First-principles data

We ran DFT (PBE) on tetragonal La2Mn2O3Se2 [No. 139] (AFM stacking of FM (101) layers) and found that its calculated minimum direct energy gap is 0.652 eV. We ran PBE+D3(BJ) on trigonal Te [P3121] (at 6 GPa) and found that its dilatation ΔV/V is -11.55 %.